Simulation summary

Formula & Space group & Method & Result \\
\hline
orthorhombic Y$_{2}$SnSi & Amm2 & r2SCAN & absorption of a small sphere in water (400 to 700 nm) 12 μm²/μm³; absorption of a small sphere in water (700 to 1350 nm) 7.7 μm²/μm³ \\
orthorhombic Sr$_{2}$VMoO$_{6}$ & Fmm2 & r2SCAN+U & electron mass (along b) 0.41 m_e; electron mass (along a) 3.5 m_e; electron mass (along c) 46 m_e \\